Simulation summary

* monoclinic HfO2 in P21/c, La on Hf's site next to Nb on Hf's site, charge -1, spin 1/2, about C1 symmetry, nucleus: O with 3 Hf at 2.07 to 2.32 Å, 1 Nb at 2.27 Å and 1 O at 2.37 Å, 2.27 Å from the atom with the most spin: HSE06 principal ¹⁷O hyperfine value (smallest in size) 2.15 MHz, principal ¹⁷O hyperfine value (middle in size) 4.02 MHz, principal ¹⁷O hyperfine value (largest in size) -5.94 MHz, core-polarization part of the isotropic ¹⁷O hyperfine coupling 0.98 MHz
* beta-gallium sesquioxide, sulfur-nitrogen pair (SO–NO), charge 0, spin 1/2, on the O site with 3 Ga at a mean 1.91 Å and the O site with 3 Ga at a mean 1.87 Å, about C1 symmetry, nucleus: O with 3 Ga at 1.85 to 1.97 Å, 2.64 Å from the atom with the most spin: HSE06 (remark: this charge is never the stable one) principal ¹⁷O hyperfine value (smallest in size) -11.8 MHz, principal ¹⁷O hyperfine value (middle in size) -11.8 MHz, principal ¹⁷O hyperfine value (largest in size) -43.0 MHz, core-polarization part of the isotropic ¹⁷O hyperfine coupling 8.51 MHz
* zircon-type hafnium(IV) silicate, titanium-for-hafnium substitution (TiHf), charge -1, spin 1/2, about D2d symmetry, nucleus: O with 1 Si at 1.62 Å and 2 Hf at 2.12 to 2.25 Å, 4.05 Å from the atom with the most spin, mean of 8 alike: HSE06 principal ¹⁷O hyperfine value (smallest in size) -0.02 MHz, principal ¹⁷O hyperfine value (middle in size) -0.03 MHz, principal ¹⁷O hyperfine value (largest in size) -0.60 MHz, core-polarization part of the isotropic ¹⁷O hyperfine coupling 0.02 MHz
* HfZrO4 in Pc, Y on Hf's site next to Y on Zr's site, polar orthorhombic phase, Hf and Zr in alternate (001) planes, charge -1, spin 1/2, about C1 symmetry, nucleus: O with 2 Hf at 2.12 to 2.16 Å, 1 O at 2.36 Å and 1 Y at 2.38 Å, with the most spin: HSE06 (remark: this charge is never the stable one) principal ¹⁷O hyperfine value (smallest in size) 51.9 MHz, principal ¹⁷O hyperfine value (middle in size) 53.2 MHz, principal ¹⁷O hyperfine value (largest in size) -257 MHz, core-polarization part of the isotropic ¹⁷O hyperfine coupling 88.3 MHz
* wurtzite zinc monoxide in P63mc, no. 186, indium-silver pair (InZn–AgZn), charge +1, spin 1/2, about C1 symmetry, nucleus: O with 3 Zn at 1.94 to 1.99 Å and 1 Ag at 2.06 Å, 2.06 Å from the atom with the most spin: HSE06 principal ¹⁷O hyperfine value (smallest in size) 3.75 MHz, principal ¹⁷O hyperfine value (middle in size) 4.01 MHz, principal ¹⁷O hyperfine value (largest in size) -73.3 MHz, core-polarization part of the isotropic ¹⁷O hyperfine coupling 21.9 MHz
* alpha-Al2O3 in R-3c, Ga on Al's site next to Mg on Al's site, charge +1, spin 1, about C1 symmetry, nucleus: O with 3 Al at 1.86 to 2.04 Å, 6.17 Å from the atom with the most spin: HSE06 principal ¹⁷O hyperfine value (smallest in size) 29.8 MHz, principal ¹⁷O hyperfine value (middle in size) 30.0 MHz, principal ¹⁷O hyperfine value (largest in size) -127 MHz, core-polarization part of the isotropic ¹⁷O hyperfine coupling 44.1 MHz
* monoclinic zirconium(IV) oxide, magnesium-hafnium pair (MgZr–HfZr), charge -1, spin 1/2, about C1 symmetry, nucleus: O with 2 Zr at 1.99 to 2.02 Å and 1 Mg at 2.14 Å, 2.77 Å from the atom with the most spin: HSE06 (remark: this charge is never the stable one) principal ¹⁷O hyperfine value (smallest in size) 0.40 MHz, principal ¹⁷O hyperfine value (middle in size) 0.50 MHz, principal ¹⁷O hyperfine value (largest in size) -12.1 MHz, core-polarization part of the isotropic ¹⁷O hyperfine coupling 3.30 MHz
* α-quartz silicon(IV) oxide, iridium interstitial defect (Ir(i)), charge +2, spin 1/2, about C1 symmetry, nucleus: O with 2 Si at 1.68 Å and 1 Ir at 2.01 Å, 2.01 Å from the atom with the most spin: HSE06 principal ¹⁷O hyperfine value (smallest in size) 0.21 MHz, principal ¹⁷O hyperfine value (middle in size) -0.57 MHz, principal ¹⁷O hyperfine value (largest in size) -6.82 MHz, core-polarization part of the isotropic ¹⁷O hyperfine coupling 0.50 MHz
* rutile (titanium(IV) oxide), osmium-for-titanium substitution (OsTi), charge +1, spin 3/2, about D2h symmetry, nucleus: O with 1 Os at 1.94 Å and 2 Ti at 2.00 to 2.01 Å, 1.94 Å from the atom with the most spin, mean of 4 alike: HSE06 principal ¹⁷O hyperfine value (smallest in size) -4.40 MHz, principal ¹⁷O hyperfine value (middle in size) 5.72 MHz, principal ¹⁷O hyperfine value (largest in size) -9.54 MHz, core-polarization part of the isotropic ¹⁷O hyperfine coupling 5.81 MHz
* cubic yttrium sesquioxide, aluminum-for-yttrium substitution (AlY), charge +2, spin 1, on the Y site with 6 O at a mean 2.28 Å, about C2 symmetry, nucleus: O with 3 Y at 2.24 to 2.34 Å, with the most spin, mean of 2 alike: HSE06 principal ¹⁷O hyperfine value (smallest in size) 39.1 MHz, principal ¹⁷O hyperfine value (middle in size) 39.8 MHz, principal ¹⁷O hyperfine value (largest in size) -142 MHz, core-polarization part of the isotropic ¹⁷O hyperfine coupling 51.5 MHz
* rutile SnO2 in P42/mnm, Al on Sn's site next to Al on Sn's site, charge -1, spin 1/2, about Cs symmetry, nucleus: O with 2 Al at 2.11 to 2.16 Å and 1 Sn at 2.21 Å, with the most spin: HSE06 principal ¹⁷O hyperfine value (smallest in size) 77.3 MHz, principal ¹⁷O hyperfine value (middle in size) 80.7 MHz, principal ¹⁷O hyperfine value (largest in size) -318 MHz, core-polarization part of the isotropic ¹⁷O hyperfine coupling 114 MHz
* cubic diindium trioxide, mercury-for-indium substitution (HgIn), charge 0, spin 1/2, on the In site with 6 O at a mean 2.19 Å, about C2 symmetry, nucleus: O with 1 Hg at 2.13 Å and 3 In at 2.19 to 2.23 Å, with the most spin, mean of 2 alike: HSE06 principal ¹⁷O hyperfine value (smallest in size) -8.61 MHz, principal ¹⁷O hyperfine value (middle in size) -8.95 MHz, principal ¹⁷O hyperfine value (largest in size) -116 MHz, core-polarization part of the isotropic ¹⁷O hyperfine coupling 31.0 MHz
* sinoite (disilicon dinitride oxide), nitrogen-nitrogen pair (NO–NO), charge +1, spin 1/2, about Cs symmetry, nucleus: O with 2 Si at 1.62 Å, 4.01 Å from the atom with the most spin: HSE06 principal ¹⁷O hyperfine value (smallest in size) -0.01 MHz, principal ¹⁷O hyperfine value (middle in size) 0.02 MHz, principal ¹⁷O hyperfine value (largest in size) -1.94 MHz, core-polarization part of the isotropic ¹⁷O hyperfine coupling 0.36 MHz